Simulation summary

| crystal | space group | system | theory | surface energy [J/m²] |
|---|---|---|---|---|
| (010)-oriented Cr2W3V3 surface | Immm | thickness t = 6.4 Å | r2SCAN | 3.36 |